DFT results

- BePTi (P4/nmm): r2SCAN density 4.02 g/cm³, cohesive energy 4.65 eV/atom, states at Fermi level 0.53 per eV per atom
- CoO (P63/mmc): HSE06+D3 density 6.60 g/cm³; vs measured: CoO (Fm-3m): density = 6.47 g/cm³ (293 K)
- F2Ni9O8 (C2/m): r²SCAN+U net moment 0.1 μB/atom
- NiAs-type manganese selenide, transition: Néel: PBE+U linear response Curie-Weiss temperature by linear response -483 K, magnon bandwidth by linear response 42 meV, magnon speed by linear response 20.1 km/s; vs measured: MnSe (α, Fm-3m): Curie-Weiss temperature = -361 K (magnetic susceptibility)
- LiBH4 (lithium borohydride) (Fdd2): HSE06 volume 9 Å³/atom
- AuBiRb2 (Cmcm): PBE energy of formation -0.4 eV/atom
- Al4Ba3 (I4/mmm): r2SCAN volume 34 Å³/atom
- CdCrF4 (P21/c), start: HSE06: spin-polarised G0W0@HSE06 (with PBE+U's spin-orbit coupling added) band gap by G0W0 from HSE06 with spin-orbit coupling 3.97 eV, splitting of the conduction edge between the spins by G0W0 from HSE06 with spin-orbit coupling 0.09 eV, margin from the conduction edge up to the lowest empty d level by G0W0 from HSE06 with spin-orbit coupling 2.22 eV
- La2Se4Sn (I-42d): r2SCAN net moment 0.0 μB/atom
- AgF2Tl (C2/c): HSE06 calculated least direct gap 2.75 eV
- AlGaP2 (P-4m2): r2SCAN net moment 0.0 μB/atom
- LiGaH4 (Cc): r2SCAN density 1.56 g/cm³, energy above competing phases 25 meV/atom, cohesive energy 2.43 eV/atom
- As3CsHg4 (P4/mmm): r2SCAN density 8.48 g/cm³, energy above competing phases 186 meV/atom, cohesive energy 1.43 eV/atom, states at Fermi level 0.27 per eV per atom
- BaF4Pb (P4/nmm): HSE06+D3 net moment 0.0 μB/atom
- MoO4Y (P-1): r²SCANh calculated band gap 1.8 eV
- F4MnPd (Cmmm): HSE06 energy of formation -2.2 eV/atom
- Cs2F6RhTl (Fm-3m): r2SCAN calculated least direct gap 2.56 eV
- CoLiO8S2 (C2/m): r²SCAN+U calculated least direct gap 0.89 eV
- Br4Cl2PdV2 (C2/m): r²SCAN+U+rVV10 density 4.53 g/cm³, energy above competing phases 38 meV/atom
- I6NbSc (P2/m): r²SCAN+D4 net moment 0.0 μB/atom
- Na2CrSiSe4 (Pc): PBE calculated band gap 0.3 eV
- YAl2As (P4/mmm): r2SCAN density 4.50 g/cm³, cohesive energy 4.24 eV/atom, states at Fermi level 0.411 per eV per atom
- CuMn2SbO6 (R3): r2SCAN calculated band gap 0.3 eV
- La3SnC (Pm-3m): the RPA on formation and cohesion (on PBEsol's orbitals) (remark: from white Sn) formation energy by the RPA -0.51 eV per atom
- Gd2LuH3S3 (P-6m2): r2SCAN bulk modulus 96 GPa
- Bi2FK2Lu2 (I4/mmm): r2SCAN density 6.74 g/cm³, energy above competing phases 82 meV/atom, cohesive energy 3.57 eV/atom, states at Fermi level 0.39 per eV per atom
- Au2Cu5O8 (Immm): r2SCAN energy of formation -0.5 eV/atom
- O8Re3 (P2/m), spin-restricted: PBE density 7.94 g/cm³, cohesive energy 5.96 eV/atom, states at Fermi level 0.27 per eV per atom
- Sm3Pt4Al4 (Immm): PBE volume 20 Å³/atom
- Cl3CoH3O (P63): r2SCAN net moment 0.0 μB/atom
- LaOs4P4Y (Cmmm): r2SCAN energy of formation -0.8 eV/atom
- Ba2InTaO6 (barium indium tantalate) (R-3m): r2SCAN energy of formation -2.9 eV/atom